At the HSE06 on r2SCAN+rVV10 geometries level, a freestanding Hf₀.₅Zr₀.₅O₂ membrane with (110) faces and 3 cation layers, derived from the polar oIII polymorph (Pca2_1) (polar axis c, Hf and Zr in alternate planes, bare) (remark: this method missed its lab check; it may have no barrier to the lower form; only metastable; the k-mesh can miss a band edge) shows an ionisation energy (from the bulk band edge, face with the higher vacuum level) of 6.57 eV and an ionisation energy (from the bulk band edge, face with the lower vacuum level) of 6.54 eV.
According to DD-PBE0 on HSE06 geometries, a germanium vacancy (V_{Ge}) in zinc blende SiGe in #216 (an ordered alloy, charge -2, spin 1, about D2d symmetry, nucleus: Si with 4 Ge at 2.40 to 2.41 Å, 4.19 Å from the atom with the most spin, mean of 8 alike) (remark: a lower, rearranged state exists; the state is in doubt) has a net spin on the atom (in its Voronoi cell) of 0.018 electrons.